1. reaction MoO2Cl2* + Si* → MoO2Cl* + SiCl* on Si-terminated hexagonal MoSi2(10-11): optB88-vdW//rev-vdW-DF2 (remark: this method puts whole depositions too far uphill) reaction energy relative to isolated adsorbed species, without coadsorbate interactions -0.32 eV
2. 4H-carborundum, interstitial Ge, in the lowest form on its migration path: HSE06 (remark: a rival form or path lies close; not checked against measurements) defect relaxation volume for q = 0 24.9 Å^3
3. TiN(001)–amorphous HfO2–TiN(001) junction with O added at an areal density of 5.2 nm⁻², O atom (bonded to 3 Hf at 2.04 to 2.18 Å; 2.5 Å from the defect's centre; 4.4 Å into the amorphous HfO2 from the electrode's outer plane) at interstitial O (4.3 Å into the amorphous HfO2 from the electrode's outer plane) in a stack: r2SCAN ΔSCF (remark: atoms' shifts narrowly missed their lab check; one small model of the interface; the stack has a lower, rebuilt form; includes a wider rearrangement of the stack; atoms move off their sites; the shift's zero is unsure by a few tenths of an eV) O 1s BE shift (reference: mean peak position in defect-free amorphous HfO2, 3–5.5 Å from the metal) -0.34 eV
4. α-aluminum(III) oxide (No. 167), pair made of C replacing O and Hf replacing Al, charge +1, C1 symmetry, local vibrational mode: the only one: r²SCAN (remark: its lab check passed, but had no case like this; may lie within the host's longitudinal optical band) harmonic vibrational frequency 917 1/cm, harmonic LVM frequency (defect carbon as ¹³C instead of ¹²C) 896 1/cm
5. aqueous-phase [VO(O2)(OH)(H2O)2], trigonal prismatic, singlet, ligand bound by 2 O; ligand, in any protonation state: peroxide: ωB97M-V/SMD//B3LYP-D4 with 12 explicit outer waters net intrinsic atomic orbital charge of the outer-sphere water molecules 0.15 e
6. Ni_5/W2N(001), tetragonal β-Mo2N prototype, unterminated, lowest form found, unreacted with the surface: r2SCAN+rVV10 (remark: this method missed its lab check; rests on an intact structure that is metastable against reacting with the surface; the slab's magnetism may be an artefact; the surface is metastable, as it has a lower form) binding energy per atom relative to isolated adatoms (positive = bound) 0.13 eV, adatom detachment energy (one atom, final state an isolated adatom) 0.58 eV, energy per atom above the bulk-metal reference 0.22 eV, binding energy per atom relative to free atoms (positive = bound) 4.62 eV, energy required to break up into separate 3- and 2-atom clusters on the surface 0.80 eV
7. the gas-phase dissociative ionization e⁻ + InMe2(OPh) → InMe(OPh) + CH3⁺ + 2 e⁻: r2SCAN-D4//ωB97X-D3(BJ) (remark: not checked against measurements) 0 K thermochemical limit for the reaction 12.53 eV
8. zinc blende Ge0.5Si0.5 (No. 216), Al replacing Si, ordered model, charge -1, no free-carrier scattering, 1e20 defects/cm³: HSE06 (partly with r2SCAN force constants) + T-matrix and Boltzmann transport (remark: the same calculation in r2SCAN missed its lab check on dopants that give free carriers; the change in the bonds probably reaches beyond the atoms calculated; the real, disordered material conducts heat much less well) LTC at 300 K with a 20 nm boundary MFP 9.58 W/m·K, LTC at 300 K with a 100 nm boundary MFP 23.8 W/m·K, LTC at 300 K with a 1000 nm boundary MFP 54.1 W/m·K
9. cubic AlIr (No. 221), interstitial O, most stable site, O next to 2 Al and 2 Ir: r²SCAN (remark: the real crystal is probably full of vacancies, unlike this ideal one) closest O-Al contact 1.80 Å, closest O-Ir contact 2.02 Å, distance from O to the nearest ideal Ir lattice site 1.64 Å
10. AlN (aluminium nitride), interstitial Mn: r2SCAN with HSE06 band edges (remark: a lower state may be missing; a further charge may be stable) lower limit of the stable charge states -1 e
11. CH2NHCHC* → CHNHCHC* + H* on Ni(111): rev-vdW-DF2 (remark: not checked against measurements) reaction energy relative to isolated adsorbed species, without coadsorbate interactions -0.26 eV
12. CCO* → C2* + O* on Rh(111): optB88-vdW//rev-vdW-DF2 (remark: the same calculation in rev-vdW-DF2 missed its lab check) reaction barrier measured from the adsorbed reactant 2.77 eV
13. the reaction Si2H6* → 2 SiH3* on Si-terminated C54-TiSi2(111) precovered with 3.7 N(CH3)2 per nm², 1.36 nm² cell: harmonic transition-state theory on rev-vdW-DF2 (remark: this method missed its lab check on clean surfaces' barriers; an adsorbed state may be short-lived; it may split as it lands; the layer rearranges into a higher form than its reference, and a lower one may exist) log10(k1/s⁻¹), forward step, T = 200 °C 2.8, log10(k1/s⁻¹), forward step, T = 300 °C 4.1, log10(k1/s⁻¹), forward step, T = 400 °C 5.1
14. gaseous AlMe2(NH2), name: amidodimethylaluminium: binary-encounter-Bethe (BEB) theory on Hartree-Fock orbitals with an ωB97M-V threshold (remark: not checked against measurements) electron-impact TICS at 70 eV 11.9 Å², electron-impact TICS at 100 eV 11.4 Å², electron-impact TICS at 200 eV 8.85 Å², electron-impact TICS at 500 eV 5.09 Å², electron-impact TICS at 1000 eV 3.06 Å²
15. rock salt AlN with Gd on 8.33% of the cation sites, stress-free, one quasi-random Al44Gd4N48 cell: r²SCAN (remark: not checked against measurements) a-axis lattice constant 4.154 Å
16. OH-covered monoclinic HfO2(-111) (2.3 terminal OH nm⁻², 2.3 bridging OH nm⁻²), band of the bend of OH bonded to two Hf (the 3rd highest in wavenumber of 5 such; one mode per cell) at the reacting site after the step (O)2HfCl2* + H2O → (O)2HfCl(OH)* + HCl (earlier: HfCl4 binds at O-H and loses Cl as HCl, then the grafted group loses Cl as HCl to another O-H), 1.3 nm² cell: rev-vdW-DF2 (remark: such values missed their lab check in r2SCAN+rVV10; the product may have lower forms) harmonic frequency 766 1/cm
17. 4H-SiC (space group P6₃mc) in which B replaces 6.25% of the Si atoms (3.0×10²¹ cm⁻³), periodic array of neutral dopants, site beside 4 C (hexagonal), at the undoped r2SCAN lattice, site symmetry 3m, no spin-orbit coupling: TASK on r2SCAN geometries (remark: the same calculation in HSE06 missed its lab check; another form is close in energy, and other methods may prefer it) calculated ΔEg on doping (host-like band edges) -0.097 eV
18. gas-phase dissociative ionization e⁻ + InH2(NHtBu) → InH2⁺ + NHtBu + 2 e⁻: r2SCAN-D4//ωB97X-D3(BJ) (remark: not checked against measurements) 0 K thermochemical limit for the reaction 9.59 eV
19. N on O's site in amorphous In-Ga-Zn oxide (In:Ga:Zn = 1:2:1), at an O site originally bonded to Ga at 1.95 Å, Ga at 1.98 Å, Zn at 2.03 Å, In at 2.16 Å: HSE06 (relaxed in HSE06) (remark: a learned potential made the glass; not checked against measurements, and a related check on crystals missed; the RPA puts such levels lower in energy; one site in one model) (1-/1+) transition level below the conduction band 1.00 eV
20. neutral aqueous hydrolysis of SiH2(OH)–SnH3 (a cluster mimicking SiGeSn) at the Si–Sn bond, 3 further explicit waters, in pure water, direct path with no adduct: ωB97M-V/SMD//B3LYP-D4 (remark: this method missed its lab check; the change with temperature is unreliable) Gibbs free energy barrier at 80 °C (largest rise from the reactants or any preceding minimum) 64.5 kJ/mol, lg(k/s⁻¹) per bond from Eyring theory in pure H2O at 80 °C 3.3, Gibbs free energy barrier at 160 °C (largest rise from the reactants or any preceding minimum) 77.2 kJ/mol, lg(k/s⁻¹) per bond from Eyring theory in pure H2O at 160 °C 3.6
21. amorphous InGaZnO4 of low density (5.53 g/cm³), O atom (bonded to 1 In, 1 Ga and 2 Zn; 3.05 Å from the defect) at interstitial H (charge -1; as H on metal; nearest metals Zn at 1.7 Å, In at 1.9 Å, Zn at 2.9 Å, In at 2.9 Å and In at 3.4 Å): HSE06 on r2SCAN geometries (remark: such values missed their lab check; a learned potential made the glass; usually not the lowest form at this charge) NQCC C_Q for ¹⁷O -3.42 MHz
22. WO2F2* → WOF2* + O* on the Si-terminated tetragonal WSi2(112) surface: harmonic transition-state theory on RPBE//rev-vdW-DF2 (remark: the surface itself rearranges) 300 °C reverse rate constant per site at unit coverages, log10(k/s⁻¹) 9.5
23. intermediate in the aqueous cleavage of the Ge-Ge bond of GeH3-GeH3 (a cluster model of germanium) by OH⁻, 3 further explicit waters, etchant at 1 mol/L, direct path with no adduct; at this point: with the bond broken and a new group on the center: ωB97M-V/SMD//B3LYP-D4 IAO charge on the central Ge atom 0.82 e, IAO atomic charge on the departing Ge atom -0.39 e, Wiberg bond index of the newly formed Ge–O bond 0.72
24. Si–Si bond cleavage in the silicon cluster model SiH2(SiH3)-SiH3 by OH⁻ in the presence of N(CH3)4⁺ in aqueous solution, 3 further explicit waters, etchant at 1 mol/L, its parts already together, associative path: ωB97M-V/SMD//B3LYP-D4 (remark: this method missed its lab check; in ωB97M-V/SMD it lies below a neighboring minimum, so is no barrier from that side) G_rel of the 3rd TS (H transfer, T = 25 °C, zero at separated reactants) 26.0 kJ/mol